{"formula": "tetragonal In2GaAl2Sb5", "sg": "I-4m2", "xc": "HSE06", "calculated direct band gap [eV]": 0.973}
{"formula": "GaAl3P4", "sg": "Pmm2", "case": "+1.5% biaxial strain in the (100) plane", "xc": "GW (G0W0@r2SCAN)", "calculated direct band gap [eV]": 2.397}
{"formula": "PbBPO5", "sg": "P3121", "case": "+2.4% biaxial strain in the (10-10) plane, other dimensions held", "xc": "B3PW91", "calculated direct band gap [eV]": 6.174, "median energy of optical transitions [eV]": 11.96}